Compound	Case	Method	Result
gas-phase reaction In(OH)2Cl + H2O → In(OH)3 + HCl	-	ωB97X-D3(BJ)	reacting In-Cl bond length in reactant 1 2.31 Å; first-reactant Mayer bond order for the In–Cl bond that undergoes reaction 1.00; Hirshfeld charge q_In in reactant 1 0.78 e; bond distance d(H–O) (reactant 2, reacting bond) 0.96 Å; MBO(H–O) for the reacting bond in the second reactant 1.00
the gas-phase ligand exchange In(CH3)3 + SnCl4 → In(CH3)2Cl + Sn(CH3)Cl3	-	ωB97X-D3(BJ)	r_In–Cl (new bond in product 1) 2.36 Å; MBO of the newly formed In–Cl bond in product 1 0.92; q_Hirshfeld(In) in product 1 0.62 e; interatomic distance R(Sn-C) of the newly created bond in the second product 2.10 Å; BO_Mayer(Sn–C) of the new bond in product 2 1.08; charge on the tin centre in the second product by Hirshfeld partitioning 0.56 e
product complex of the vapor-phase ligand redistribution ZrCl4 + In(CH3)3 → Zr(CH3)Cl3 + In(CH3)2Cl	multiplicity = 1	ωB97X-D3(BJ)	In-Cl internuclear distance for the bond formed in going from reactants to products 2.55 Å; MBO of the In–Cl bond that forms in the reaction 0.45